First-principles data

crystal & system & theory & remark & C 1s core-level shift (CLS) with respect to carbon bonded to 3 H and one C in the free ethanethiol molecule [eV] \\
\hline
dried amorphous SiO2, with strained, exposed Si and 1.4 free OH per nm² & C atom (in C2H5S; bonded to 3 H and C) of reacted EtSH (split into C2H5S (on Si) and H (on O)), coverage 0.69 per nm² & PBEsol ΔSCF on r2SCAN+rVV10 geometries & not checked against measurements; one small patch, and a learned potential made the glass; the surface is metastable, as it has a lower form; other products may be lower & -0.95 \\